Formula  Space group  System  Method  Result
delta-TaNi3  -  (001) facet, 13.5 Å film  SevenNet-l3i5 (machine-learned potential)  E_surf 2.25 J m-2
ordered Zn0.2Cd0.8S0.2Se0.4Te0.4  Cm  -  HSE06@PBE  calculated VBM–CBM gap 1.03 eV